Simulation summary

uncoated rutile-phase SnO2(110), ordered monolayer of the phosphonic acid C7H9O3P (R-PO(OH)2 → RPO3H* + H*, R = benzyl, H* on a surface anion), 3.11 molecules per nm², 2 per cell
functional: BEEF-vdW on rev-vdW-DF2 geometries
remark: this kind of calculation missed its lab check; sensitive to the slab's thickness; such changes were mostly too negative; a proton has passed between the heads, so the equation gives their average form
change in work function after coating, taken as the vacuum-level step with band bending neglected: -1.47 eV

amorphous form of Ga2O3, H atom (neighbours Ga at 1.67 Å (which has 4 O), Ga at 1.72 Å (4 O); nearest O at 2.45 and 2.56 Å) at an O vacancy holding one H (charge +1; as H on metal; the missing O was bonded to 3 Ga; nearest metals Ga at 1.7 Å, Ga at 2.1 Å, Ga at 2.3 Å, Ga at 3.3 Å and Ga at 3.3 Å)
functional: HSE06 on r2SCAN geometries
remark: such values missed their lab check, which had only other elements; a learned potential made the glass
nuclear quadrupole coupling constant C_Q of ²H: 0.087 MHz
asymmetry parameter of the nuclear quadrupole interaction: 0.22

•Si≡Si3 defect near the HfSiO4/Si(001) interface, 0.6 Å into the Si from interface 1, the upper (001) face of Si against HfSiO4, total charge 0, reaction: Si-H + H′2 → Si-H′ + HH′
functional: r2SCAN+rVV10
remark: one path at one site in one model; the same calculation in HSE06 missed its lab check
energy of the reaction's starting structure, taking the isolated uncharged passivated site plus H2 in vacuum as zero: 0.02 eV
energy of the transition state with respect to a lone neutral passivated site and a free H2 molecule: 1.57 eV
final-state energy EFS measured from the neutral passivated site and gas-phase H2 at infinite separation: 0.02 eV

first transition state in the aqueous cleavage of the Si-N bond of SiF2-NH in the ring SiF2NH(SiH2NH) (a cluster model of silicon nitride) by water, 3 further explicit waters, in pure water, associative path; at this point: Si-O forms
functional: ωB97M-V/SMD//B3LYP-D4
Wiberg bond order between the central Si and the leaving N: 0.75
intrinsic atomic orbital partial charge on the central silicon atom: 1.91 e
IAO partial charge of the leaving nitrogen atom: -1.22 e
Wiberg bond order of the Si–O bond being formed: 0.17

HfO2 (polar orthorhombic, No. 29) doped with Mg and Ta on 3.12% and 6.25% of the cation sites respectively, stress-free, one quasi-random Hf29Ta2MgO64 cell
functional: LDA
remark: not checked against measurements
average high-frequency dielectric constant ε∞: 5.19

a 2-atom Sb cluster on Si(100)-(2×1), with one H on each dimer atom
functional: r2SCAN+rVV10
remark: this method missed its lab check; reactions weren't searched for, so a lower one may exist
energy difference E(surface bonds broken) − E(lowest intact form): -1.21 eV

4H-SiC, defect pair of the oxygen interstitial and a silicon-on-carbon antisite, in its lowest form at each charge
functional: HSE
remark: not checked against measurements
ΔV_rel (q = -2, EF = EV): 24.2 Å3
relaxation volume for q = -2, EF at the CBM: 23.5 Å3
slope of defect formation energy vs. (001) biaxial tensile strain, charge state -2, Fermi level at VBM: -512 meV/%
strain sensitivity of the defect formation energy under [100] uniaxial tensile stress, signed minimum over orientations (q = -2, Fermi level at VBM): -206 meV/%
maximum strain derivative of the defect formation energy over orientations, uniaxial tension along [100], charge state -2, Fermi level at the VBM: -201 meV/%

bond-breaking step MoOCl4* → MoCl4* + oxygen adatom on molybdenum (321) with a preadsorbed NH density of 10.8 nm⁻², 1.11 nm² cell
functional: rev-vdW-DF2
remark: this method missed its lab check on clean surfaces' barriers; the layer rearranges into a higher form than its reference, and a lower one may exist; only an estimate, as no saddle converged; the clean surface's value is doubtful
difference in gas-referenced transition-state energy between the covered and clean surfaces (covered − clean): 3.35 eV

Ru(0001) (clean surface), ordered monolayer of the carboxylic acid C12H22O2 (R-COOH → RCOO* + ½ H2, R = undec-10-enyl), 5.29 molecules per nm², 1 per cell
functional: r2SCAN+rVV10 on rev-vdW-DF2 geometries
remark: this kind of calculation missed its lab check; such changes were mostly too negative
Φ_coated − Φ_uncoated: -1.51 eV

the reaction SiH3Cl* → SiH3* + Cl* on Co/Si-terminated CoSi(100) precovered with 3.4 CH2CHCH2 per nm², 1.17 nm² cell
functional: rev-vdW-DF2
remark: this method missed its lab check on clean surfaces' barriers; the layer rearranges into a higher form than its reference, and a lower one may exist
Ea of the reverse step, with the products adsorbed apart as the reference: 0.97 eV
transition-state energy relative to the gas-phase reactant: -0.24 eV
difference in gas-referenced transition-state energy between the covered and clean surfaces (covered − clean): 0.93 eV

a shorted capacitor of polar (Pca21) Hf0.5Zr0.5O2 (001) between Ti-ended TiN(111) electrodes, 8 cation planes thick, ordered alloy, rock-salt TiN strained to fit the film, abrupt single-domain model, polarization counted from cubic fluorite, with 1/6 O added for each outermost cation at its top interface, at the top electrode
functional: LDA on r2SCAN+rVV10 geometries
remark: the same calculation in r2SCAN+rVV10 missed its lab check; sensitive to spin; includes any change in the interface's bonding
electron barrier with polarization pointing away from the electrode minus that with it pointing toward the electrode: 0.12 eV

hydrogen-terminated InN(000-1) surface, reaction GaCl3(g) + H* → GaCl2* + HCl(g) (exchange with a surface group; the molecule's Cl atom bonds to the surface group's H atom, and the rest of the molecule stays on the surface) at a surface N atom, H on three top atoms in four, 1.30 nm² cell
functional: transition-state theory on rev-vdW-DF2//r2SCAN+rVV10
remark: not checked against measurements; the products lie above the transition state; the saddle may be that of another motion
log10 of the rate constant in s⁻¹ from the adsorbed state at 400 °C: -5.4
log10 of the rate constant in s⁻¹ from the adsorbed state at 550 °C: -1.8
log10 of the rate constant in s⁻¹ from the adsorbed state at 700 °C: 0.7